First-principles data

formula; space group; functional; remark; energy of mixing ΔE_mix (reference states: HfS2 and HfTe2, both in space group P-3m1) [meV/atom]
ordered HfTe0.5S1.5; P-3m1; r2SCAN+D3(BJ); -; 20.68
ordered HfTe1.25S0.75; Cm; optB88-vdW; doubtful: it includes the strain energy of another functional's geometry; 24.90